* F-43m AlAs(110) on P-4m2 Ga2AsP(100) [zincblende (110)], fit 3: r2SCAN+rVV10 with HSE06 band edges (remark: this method missed its lab check) valence offset (film less substrate) -0.38 eV, conduction offset (film less substrate) -0.16 eV
* orthorhombic YF$_{3}$(010)/monoclinic HfS$_{3}$(001) heterostructure: r2SCAN+rVV10 with HSE06 band edges valence offset (film less substrate) -3.96 eV, conduction offset (film less substrate) 4.41 eV